Simulation summary

## orthorhombic Ca3Zn2Ge3 (Cmcm, #63)
r2SCAN results
density: 4.53 g/cm³
energy above competing phases: 49 meV/atom
cohesive energy: 3.21 eV/atom
states at Fermi level: 0.08 per eV per atom

## Sr2IrO4 (I4/mmm)
r2SCAN+DMFT at 600 K with no U on the anions, paramagnetic results
energy of the lowest plasmon by DMFT, for the best-conducting or the mean polarisation: 1.45 eV